(11-20)-oriented AlYO3 surface (R-3c, No. 167), 10.6 Å thick film by BLYP -> theoretical bandgap energy 4.14 eV
Mg2SSe (R-3m), (11-20) surface, 3.8 Å film by HSE06@PBE -> theoretical bandgap energy 2.83 eV
BiSbSe3 (R3m, No. 160) by rev-vdW-DF2 -> theoretical bandgap energy 0.00 eV
(100)-oriented TiZrSr2O6 surface (I4/m, No. 87), 8.4 Å thick film by GGA-PBEsol -> theoretical bandgap energy 2.97 eV
(11-20)-oriented Ca2NI surface (R-3m, No. 166), 3.8 Å thick film by RPBE -> theoretical bandgap energy 1.30 eV
Sn5MgO6 (Pmm2, No. 25) by r2SCAN+rVV10 -> theoretical bandgap energy 0.17 eV
TaTiSi2 (Cmmm) by DFT-LDA -> theoretical bandgap energy 0.00 eV
(11-20)-oriented GeSi3 surface (P3m1, No. 156), film thickness: 15.6 Å, termination: H by GGA-PBEsol -> theoretical bandgap energy 0.80 eV
(10-11)-oriented PdIr surface (R-3m, No. 166), 4.8 Å thick film by GGA-PBE -> theoretical bandgap energy 0.00 eV
Al2GaIn2As5 (R3m, No. 160) by GGA-PBEsol -> theoretical bandgap energy 0.22 eV
AlAs, film with its surfaces parallel to the (110) planes, ≈14 Å thick, As → Sb substitution at the outermost As sites by PBE+D3(BJ) -> theoretical bandgap energy 0.38 eV
(11-20)-oriented NbKS2 surface (P63/mmc, No. 194), 6.8 Å thick film by GGA-PBE (remark: doubtful: the gap is so narrow that the bands may be crossed or inverted) -> theoretical bandgap energy 0.14 eV